optB88-vdW//r2SCAN+rVV10 predicts that the reaction O-[C6H15Si]* + MoCl5 → O-MoCl4* + [C6H15Si]Cl at a full inhibitor layer of butyl(dimethylamino)dimethylsilane (bound by SiMe2(nBu)(NMe2) + H* → SiC6H15* + C2H7N; 2.1 per nm²), less one molecule per cell, on OH-terminated amorphous SiO₂ (4.1 OH nm⁻²) (surface cell area 1.45 nm²) (remark: not checked against measurements; one patch of a glass that a learned potential made; the slab has a lower form) has an ETS relative to the separated reactants of 1.16 eV, an activation barrier relative to the adsorbed state of 2.07 eV, a ΔEr for forming the adsorbed products from the non-interacting reactants of -0.06 eV and an overall reaction energy, separated reactants to separated products of 0.32 eV.